Calculated properties

crystal  symmetry  case  method  remark  result
hydroxylated rutile SnO₂(110) (4.7 terminal OH nm⁻², 4.7 bridging OH nm⁻²)  -  reaction O-H* + ZnMe2 → O-ZnMe* + CH4 (first ligand exchange), in-plane supercell area 1.29 nm²  r²SCAN+rVV10  sensitive to the slab's thickness  R(H-C) in the transition-state geometry, new bond 1.47 Å; R(Zn-O) in the transition-state geometry, new bond 2.96 Å; d(O–H) at the TS (bond cleaved) 1.18 Å; d(Zn–C) at the TS (bond cleaved) 2.08 Å; minimum possible magnitude of the imaginary frequency at the saddle point 861 cm-1
otherwise H-terminated Si(001)-2×1  -  band of the antisymmetric Ge-H stretch of GeH3 bonded to Ge (2 modes per cell) at the reacting site after the step GeH4(g) → GeH3* + H* (at the two atoms of one dimer (bare Ge and bare Ge)), 2.4 nm² per periodic cell  r²SCAN+rVV10  not checked against measurements; the product may have lower forms  out-of-plane IR intensity per cell 25 km/mol
a free-standing (100) film of 6 cation layers cut from polar orthorhombic (Pca21) ZrO2  -  polar axis c, 1×2 cell, bare, doped with 2 Lu for Zr and 1 O vacancy per 51 Å² cell, dopants in the second cation layer  one-shot HSE06 on r²SCAN+rVV10 orbitals and geometries  not checked against measurements; the doped film is only metastable  Lu incorporation energy from bixbyite Lu₂O₃ with monoclinic ZrO₂ formed 0.460 eV per Lu
bilayer of H-MoSTe (S-Mo-Te from the bottom) sliding from AbA BcB to AbA CaC stacking  -  sites labeled bottom to top, uppercase for anions and lowercase for cations  HSE06-D3(BJ) on r²SCAN+rVV10 geometries  not checked against measurements; rough, as the gap is nearly or fully closed  change in the electrostatic potential jump, upper minus lower vacuum 95.9 mV; switchable 2D polarisation (half the magnitude of the change in vertical dipole per unit area) 0.425 pC/m
amorphous InGaZnO4 (cooled at 3 K/ps)  -  O atom (bonded to 1 In and 2 Ga; 2.81 Å from the defect) at an O vacancy holding two H (charge +2; as one H on metal and a hydroxyl; the missing O was bonded to 2 In and 2 Zn; nearest metals In at 2.1 Å, In at 2.1 Å, Zn at 2.2 Å, Zn at 2.5 Å and Ga at 3.4 Å)  DFT-r2SCAN  such values missed their lab check; a learned potential made the glass  ¹⁷O quadrupolar coupling constant C_Q 5.60 MHz; EFG tensor asymmetry 0.17
InN (0001) growth surface, 2×2, with N adatoms and H surface coverage  -  reaction GaCl3(g) + H* → GaCl2* + HCl(g) (exchange with a surface group; the molecule's Cl atom bonds to the surface group's H atom, and the rest of the molecule stays on the surface) at a surface N adatom, in-plane supercell area 1.30 nm²  r²SCAN+rVV10  not checked against measurements  adsorption energy before reaction, E(adsorbed) − E(separated) -3.14 eV; E_rxn (separated products vs. separated reactants) 0.13 eV
clean β-Si₃N₄(0001) surface  -  band of the C-C stretch of CH3 bonded to C (mixed with the rock of CH3 bonded to C; the highest in wavenumber of 3 such; 4 modes per cell) at the reacting site after the step Hf(NEtMe)4 → Hf(NEtMe)3* + NEtMe*, 1.5 nm² per periodic cell  r²SCAN+rVV10  such values missed their lab check in r2SCAN+rVV10; the product may have lower forms  ν̃_harm of the band's lowest-wavenumber component 1043 cm-1; position of the band's highest-lying mode in the harmonic approximation 1080 cm-1
amorphous oxide with a metal composition of In:Ga:Zn = 4:1:1  -  In atom (neighbours O at 2.02, 2.03, 2.03 and 2.14 Å; nearest metal In at 3.35 Å; 3.93 Å from the defect) at an O vacancy holding one H (charge 0; as H on metal; the missing O was bonded to 3 In; nearest metals Ga at 2.0 Å, In at 2.3 Å, In at 2.3 Å, In at 2.6 Å and In at 3.7 Å)  LAK on r²SCAN geometries  a learned potential made the glass; the structure isn't a minimum in HSE06; it may ionize in a larger cell; this form is never the stable one in HSE06  s-orbital spin population in the atom's PAW sphere 0.003 electrons; p-orbital spin population in the atom's PAW sphere 0.005 electrons; d spin density integrated over the atom's PAW sphere 0.001 electrons
Ni(CH₂CHCH₂)₂* on NiSi₂(111) (Si-terminated) with 15.6 Ni per nm² pre-adsorbed  -  slab cell with a surface area of 1.15 nm²  RPBE//rev-vdW-DF2  the same calculation in rev-vdW-DF2 missed its lab check on clean surfaces; an adsorbed state may be short-lived  surface binding energy of the adsorbate, Eb (negative if bound) -0.68 eV
rhombohedral yttrium oxyfluoride  R3̄m, No. 166  Ni-on-Y substitution (NiY)  DD-RSH-CAM  this charge state isn't settled  minimum Ni–O interatomic distance in charge state +3 1.83 Å; Δr(Ni) from the lattice site, q = +3 0.70 Å
reaction of [Hf(C₂H₃O₂)(OH)(H₂O)₄]²⁺ with H₂O in water to give [Hf(C₂H₃O₂)(OH)₂(H₂O)₄]⁺ and H⁺  -  ligand, in any protonation state: acetate  PBE0-D3(BJ)/SMD//B3LYP-D4 with no outer waters and a literature proton hydration energy  the same calculation in ωB97M-V/SMD missed its lab check; the method's mean absolute error on like measurements is 4.1 log units  pKa value at 25 °C 3.9
fluorinated (1̄11) surface of monoclinic HfO₂ with 18.3 F atoms per nm²  -  C atom (bonded to O and 2 C) of intact adsorbed acetone, adsorbed at an areal density of 0.76/nm²  HSE06 ΔSCF on r²SCAN+rVV10 geometries  not checked against measurements; the surface is metastable, as it has a lower form; a bond of the surface opens; less sure, as electrons probably drifted into a level that the hole pulls down  core-level C 1s binding-energy shift (relative to C bonded to O and 2 C in gaseous acetone) 1.54 eV
AlTa₂C  P6₃/mmc, No. 194  F interstitial defect (Fᵢ), in equilibrium with F₂ at 1 bar, compound phases excluded  PBEsol on rescaled r²SCAN geometries  not checked against measurements; beyond the dilute limit, so only a formal value  log₁₀ solubility of F (F/host atomic ratio) at 100 °C 24.6; log₁₀ solubility of F (F/host atomic ratio) at 400 °C 11.7; log₁₀ solubility of F (F/host atomic ratio) at 800 °C 5.8
CH₃CH₂I* → CH₂CH₂I* + H* on Rh(111) already carrying 6.0 × 10¹⁴ Cl adatoms/cm²  -  slab cell with a surface area of 1.01 nm²  rev-vdW-DF2  -  r(C···H) of the scissile bond in the transition structure 1.59 Å; transition-state imaginary-mode wavenumber with immobile slab atoms, sign dropped 773 cm-1; Q_ads^TS (Bader, net) 0.26 e; zero-point energy contribution to the forward activation barrier -0.16 eV
A-lanthana  -  Si-on-La substitution neighboring a N-on-O substitution (SiLa–NO), charge -2, at a 6-fold site of O, C1 but nearly Cs symmetry, local vibrational mode: the 2nd highest of 3, mainly a stretch of O-Si  HSE06 at r²SCAN's lattice  its lab check passed, but had no case like this  harmonic vibrational frequency 615 cm-1
gas-phase abstraction W((CH3)3CN)2(N(CH3)2)2 + CH3 → W((CH3)3CN)2(CH3NCH2)(N(CH3)2) + CH4  -  -  PBE0-D3(BJ)//ωB97X-D3(BJ)  the same calculation in ωB97M-V missed its lab check on activation energies  enthalpy barrier at 298 K with respect to the free reactants on the doublet potential energy surface 16.1 kJ/mol
normal-density SiO₂ continuous random network generated by bond switching  -  one Cl2 molecule  transition-state theory on rev-vdW-DF2 on r²SCAN+rVV10 geometries  not checked against measurements; the glass is a bond-switching model; uncertain by an order of magnitude or more; a real film may be far more permeable  log10 permeability in mol/(m s Pa) at 200 °C (dilute-gas limit, median of 5 cells) -33.8; log10 permeability in mol/(m s Pa) at 400 °C (dilute-gas limit, median of 5 cells) -28.5; log10 permeability in mol/(m s Pa) at 900 °C (dilute-gas limit, median of 5 cells) -23.0
Al(CH₃)₂Cl* → Al(CH₃)₂* + Cl* on Br-precovered Al/Sc-terminated Al₃Sc(111) (7.7 Br/nm²)  -  slab cell with a surface area of 1.16 nm²  rev-vdW-DF2  the saddle has no imaginary mode on a rigid slab; the saddle is mainly another motion than the bond's breaking  r(Al···Cl) of the scissile bond in the transition structure 3.20 Å; Q_ads^TS (Bader, net) -0.03 e; zero-point energy contribution to the forward activation barrier 0.02 eV
Si₂CN₄ (silicon carbodiimide nitride)  Aea2, No. 41  Nb-on-C substitution (NbC)  r²SCAN with HSE06 band edges  less sure for a partly filled d or f shell; a charge may not be stable; the host's gap may be too narrow; this method missed its lab check  (+/0) CTL above the VBM 3.23 eV; (+/0) CTL below the CBM 2.54 eV; (0/-) CTL above the VBM 3.33 eV; (0/-) CTL below the CBM 2.45 eV
IrSi (iridium monosilicide)  Pnma, No. 62  vacancy-mediated Be diffusion, Si sublattice, paired with V_Si, lattice parameters b < a < c, rich limits at the elemental references or the onset of spontaneous vacancy formation, other compounds not considered  optB86b-vdW on r²SCAN geometries  the same calculation in r2SCAN missed its lab check; diffusion in real samples may be far faster  Ir-rich activation energy for diffusion via equilibrium vacancies 2.86 eV; Si-rich activation energy for diffusion via equilibrium vacancies 4.16 eV
4H-silicon carbide  P6₃mc, No. 186  P-on-Si substitution neighboring an Al-on-Si substitution (PSi–AlSi), lowest-energy configuration for each charge state  DFT-HSE06  not checked against measurements  ΔEf (q = 0) at a hydrostatic volume change ΔV/V0 = -1.5% 18 meV; ΔEf (q = 0) at a hydrostatic volume change ΔV/V0 = +1.5% -18 meV; formation energy at -2% (001) biaxial strain relative to the unstrained crystal, q = 0 55 meV; formation energy at +2% (001) biaxial strain relative to the unstrained crystal, q = 0 -66 meV; change in defect formation energy at -1% strain under uniaxial stress along [100] for charge state 0, most favorable orientation 7 meV; change in defect formation energy at +1% strain under uniaxial stress along [100] for charge state 0, most favorable orientation -20 meV
β-Ga2O3  C2/m  Hf on Ga's site next to Li on Ga's site, charge +1, spin 1, on the Ga site with 4 O at a mean 1.84 Å and the Ga site with 6 O at a mean 2.00 Å, about C1 symmetry, nucleus: Ga with 6 O at 1.92 to 2.09 Å, 2.02 Å from the atom with the most spin  r²SCAN on HSE06 geometries  -  ⁶⁹Ga nuclear quadrupole coupling eQV_zz/h 11.8 MHz; net spin within the atom's Voronoi cell -0.007 electrons
Ge dangling bond back-bonded to three Ge atoms near the HfO₂/Ge(001) interface  -  0.7 Å into the Ge from interface 2, the lower (001) face of Ge against HfO2, total charge -1, reaction: Ge-H + H in a bond of the channel → bare Ge + H2  DFT-HSE06  one path at one site in one model; the bonds that change differ from those named; not checked against measurements  barrier for the forward reaction 0.81 eV; reverse barrier 1.59 eV; ΔE = E_final − E_initial -0.79 eV
Hf_i in amorphous TaC  -  atom relaxed after insertion at the largest voids, unweighted mean over sites  RPBE on r²SCAN geometries  the same calculation in r2SCAN missed its lab check; a learned potential made the glass; the glass settled further at some sites; single hops understate the barrier to diffusion  single-hop diffusion barrier, easiest hop 1.92 eV; solution energy at the easiest hop's saddle against bulk Hf 0.19 eV
product complex of the gas-phase abstraction Ru(CH2CHCH2)2(cod) + CH3 → Ru(cyclo[CH2CH2CHCHCH2CHCHCH])(CH2CHCH2)2 + CH4  -  doublet; cod: 1,5-cyclooctadiene  PBE0-D3(BJ)//ωB97X-D3(BJ)  not checked against measurements  enthalpy change from the free reactants at 298 K -64.3 kJ/mol
amorphous In-Zn oxide (In:Zn = 1:1)  -  O atom (bonded to 1 In and 3 Zn; 2.79 Å from the defect) at an O vacancy holding one H (charge +1; as H on metal; the missing O was bonded to 1 In and 2 Zn; nearest metals Zn at 1.8 Å, Zn at 1.9 Å, In at 2.4 Å, In at 3.4 Å and Zn at 3.5 Å)  LAK on r²SCAN geometries  such values missed their lab check; a learned potential made the glass  ¹⁷O quadrupolar coupling constant C_Q 1.96 MHz
an α-In2Se3-type monolayer of Ga2Te3  -  in a form that is polar, but stacked as AbBaC, on its own relaxed lattice  DFT-r2SCAN  not checked against measurements; the gap closes away from the polar form, so it's sensitive to the k-mesh; the polar form is unstable  energy relative to the polar form 11.55 meV per 5-atom cell
amorphous GaZnO_x (Ga/Zn = 2/1)  -  O atom (bonded to 2 Ga and 1 Zn; to 2 Ga and 2 Zn without the defect; 3.59 Å from the defect) at an O vacancy holding two H (charge 0; as two H on metals; the missing O was bonded to 2 Ga and 2 Zn; nearest metals Zn at 1.7 Å, Ga at 2.0 Å, Ga at 2.2 Å, Zn at 2.4 Å and Zn at 3.5 Å)  DFT-r2SCAN  not checked against measurements; a learned potential made the glass; with the core hole its sign may differ  O 1s BE shift (initial state only) vs. mean O BE of the defect-free film 0.18 eV; initial-state O 1s core-level binding energy shift relative to the same atom in the defect-free structure -0.28 eV
substitutional Ta on the Nb site in amorphous Ni₆₀Nb₄₀  -  sample mean, one value per site  RPBE on r²SCAN geometries  the same calculation in r2SCAN missed its lab check; a learned potential made the glass; only 2 sites gave a value; sites were chosen for an easy hop of the host's atom  activation energy offset from niobium self-diffusion by vacancy hopping (migration energy difference minus vacancy binding energy) 0.11 eV
alpha-bismuth telluride  -  Sn-on-Te substitution (SnTe), at the 6c lattice site, which has 3 bismuth and 2 tellurium atoms as neighbours (mean distance 3.36 Å)  DFT-HSE06  spin-orbit coupling matters here, and is left out; a charge may not be stable; this method missed its lab check  (4+/0) CTL above the VBM 0.30 eV; (4+/0) CTL below the CBM 0.57 eV; (0/-) CTL above the VBM 0.49 eV; (0/-) CTL below the CBM 0.37 eV; (-/2-) CTL above the VBM 0.49 eV; (-/2-) CTL below the CBM 0.37 eV
WC (tungsten carbide)  P6̄m2, No. 187  interstitial O diffusion, fastest diffusion direction, nearly isotropic, p(O₂) = 1 bar, assuming a dilute solution and no compound formation  PBEsol + harmonic transition-state theory on rescaled r²SCAN geometries and vibrations  not checked against measurements; a lower path may have been missed  common logarithm of the permeability coefficient in atoms per metre per second at 100 °C -48.3; common logarithm of the permeability coefficient in atoms per metre per second at 400 °C -18.7; common logarithm of the permeability coefficient in atoms per metre per second at 800 °C -4.9
an In vacancy near the interface of pseudomorphic In0.5Ga0.5As on InP(001)  -  8.1 Å into the In0.5Ga0.5As from interface 1, at a site bonded to 4 As  DFT-HSE06  one site in one model; one charge is only metastable; this method missed its lab check  ε_vert(-2→-3) − E_VBM(In₀.₅Ga₀.₅As) 0.87 eV; ionic relaxation energy in charge state -3 after a vertical transition from charge state -2 0.28 eV; ε_vert(-3→-2) − E_VBM(In₀.₅Ga₀.₅As) 0.41 eV; ionic relaxation energy in charge state -2 after a vertical transition from charge state -3 0.17 eV; ΔQ (-2/-3) 4.3 amu^½ Å